First-principles data

compound	system	method	remark	result
bare Mo(110) surface	MoCl5 adsorbed on a full inhibitor layer of diethyl disulfide (bound by Et2S2 → 2 C2H5S*; 2.6 per nm²), less one molecule per cell,, 1.54 nm² cell	transition-state theory on optB88-vdW//r2SCAN+rVV10	not checked against measurements; the inhibitors move aside, over an unknown barrier; with estimated vibrations	Ea(molecular desorption, 400 °C) in the Arrhenius rate law 5.97 eV; log10 of the molecular desorption rate constant in s⁻¹ at 250 °C -39.5; log10 of the molecular desorption rate constant in s⁻¹ at 400 °C -26.7; log10 of the molecular desorption rate constant in s⁻¹ at 550 °C -18.5
a-Si3N4 with an areal density of 4.3 per nm² for NH2 and 4.3 per nm² for NH	SnCl4 adsorbed, 1.16 nm² cell	transition-state theory on HSE06-D3(BJ)//r2SCAN+rVV10	not checked against measurements; one patch of a glass that a learned potential made; the slab has a lower form	Ea(molecular desorption, 250 °C) in the Arrhenius rate law 1.59 eV; log10 of the molecular desorption rate constant in s⁻¹ at 150 °C -1.0; log10 of the molecular desorption rate constant in s⁻¹ at 250 °C 2.6; log10 of the molecular desorption rate constant in s⁻¹ at 350 °C 5.0; log10 of the molecular desorption rate constant in s⁻¹ at 450 °C 6.8
a-HfO2 (6.7 OH/nm²)	(cyclopentadienyl)tris(dimethylamido)hafnium adsorbed on a full inhibitor layer of butanoic acid (bound by nPrCOOH + OH* → C4H7O2* + H2O; 5.0 per nm²), 1.19 nm² cell	transition-state theory on r2SCAN+rVV10	not checked against measurements; one patch of a glass that a learned potential made; with estimated vibrations	Ea(molecular desorption, 250 °C) in the Arrhenius rate law 0.67 eV; log10 of the pre-exponential for desorption of the adsorbed molecule without reaction, in s⁻¹, at 250 °C 19.1; log10 of the molecular desorption rate constant in s⁻¹ at 150 °C 11.1; log10 of the molecular desorption rate constant in s⁻¹ at 250 °C 12.6
bare W(110) surface	methoxo(methyl)bis(methylcyclopentadienyl)hafnium adsorbed on a full inhibitor layer of trimethoxy(propyl)silane (bound by Si(nPr)(OMe)3 → SiC5H13O2* + CH2O* + ½ H2; 2.0 per nm²), 1.48 nm² cell	transition-state theory on r2SCAN+rVV10	not checked against measurements; with estimated vibrations	Ea(molecular desorption, 250 °C) in the Arrhenius rate law 1.00 eV; log10 of the pre-exponential for desorption of the adsorbed molecule without reaction, in s⁻¹, at 250 °C 18.8; log10 of the molecular desorption rate constant in s⁻¹ at 150 °C 6.8; log10 of the molecular desorption rate constant in s⁻¹ at 250 °C 9.1; log10 of the molecular desorption rate constant in s⁻¹ at 350 °C 10.6
bare Ru(0001) surface	(cyclopentadienyl)tris(dimethylamido)hafnium adsorbed on a full inhibitor layer of acetylacetone (enol) (bound by Hacac → C5H7O2* + ½ H2; 2.5 per nm²), less one molecule per cell,, 1.57 nm² cell	transition-state theory on optB88-vdW//r2SCAN+rVV10	not checked against measurements; with estimated vibrations	Ea(molecular desorption, 250 °C) in the Arrhenius rate law 1.13 eV; log10 of the molecular desorption rate constant in s⁻¹ at 150 °C 5.6; log10 of the molecular desorption rate constant in s⁻¹ at 250 °C 8.2; log10 of the molecular desorption rate constant in s⁻¹ at 350 °C 9.9
a-SiO2 (4.1 OH/nm²)	MoO2Cl2 adsorbed on a full inhibitor layer of HCOOH (bound by HCOOH + OH* → CHO2* + H2O; 4.1 per nm²), 1.45 nm² cell	transition-state theory on ωB97M-V//r2SCAN+rVV10	not checked against measurements; one patch of a glass that a learned potential made; the slab has a lower form; with estimated vibrations	Ea(molecular desorption, 400 °C) in the Arrhenius rate law 0.86 eV; log10 of the molecular desorption rate constant in s⁻¹ at 250 °C 8.1; log10 of the molecular desorption rate constant in s⁻¹ at 400 °C 10.0; log10 of the molecular desorption rate constant in s⁻¹ at 550 °C 11.2
a-Al2O3 (7.2 OH/nm²)	isopropoxodimethylaluminium adsorbed on a full inhibitor layer of bis(dimethylamino)dimethylsilane (bound by SiMe2(NMe2)2 + H* → SiC4H12N* + C2H7N; 1.8 per nm²), less one molecule per cell,, 1.11 nm² cell	transition-state theory on HSE06-D3(BJ)//r2SCAN+rVV10	not checked against measurements; one patch of a glass that a learned potential made; the slab has a lower form; with estimated vibrations	Ea(molecular desorption, 250 °C) in the Arrhenius rate law 2.38 eV; log10 of the molecular desorption rate constant in s⁻¹ at 150 °C -7.8; log10 of the molecular desorption rate constant in s⁻¹ at 250 °C -2.3; log10 of the molecular desorption rate constant in s⁻¹ at 350 °C 1.3
hydroxylated m-ZrO2(-111) slab carrying 4.5 bridging OH per nm²	butanal adsorbed, 1.33 nm² cell	transition-state theory on HSE06-D3(BJ)//r2SCAN+rVV10	not checked against measurements; includes a rearrangement of the surface	Ea(molecular desorption, 250 °C) in the Arrhenius rate law 1.11 eV; log10 of the molecular desorption rate constant in s⁻¹ at 150 °C 4.7; log10 of the molecular desorption rate constant in s⁻¹ at 250 °C 7.3; log10 of the molecular desorption rate constant in s⁻¹ at 350 °C 9.0; log10 of the molecular desorption rate constant in s⁻¹ at 450 °C 10.2
bare TiN(100)	(cyclopentadienyl)tris(dimethylamido)hafnium adsorbed, 1.16 nm² cell	transition-state theory on optB88-vdW//r2SCAN+rVV10	not checked against measurements; crowded by its periodic images	Ea(molecular desorption, 250 °C) in the Arrhenius rate law 1.83 eV; log10 of the molecular desorption rate constant in s⁻¹ at 150 °C 1.4; log10 of the molecular desorption rate constant in s⁻¹ at 250 °C 5.5; log10 of the molecular desorption rate constant in s⁻¹ at 350 °C 8.4; log10 of the molecular desorption rate constant in s⁻¹ at 450 °C 10.4
bare tetragonal W2N(001), of the β-Mo2N type	(dimethylamino)trimethylsilane adsorbed, 1.46 nm² cell	transition-state theory on optB88-vdW//r2SCAN+rVV10	not checked against measurements; its electronic state is in doubt; the slab has a lower form	Ea(molecular desorption, 250 °C) in the Arrhenius rate law 1.43 eV; log10 of the molecular desorption rate constant in s⁻¹ at 150 °C 2.9; log10 of the molecular desorption rate constant in s⁻¹ at 250 °C 6.2; log10 of the molecular desorption rate constant in s⁻¹ at 350 °C 8.4; log10 of the molecular desorption rate constant in s⁻¹ at 450 °C 9.9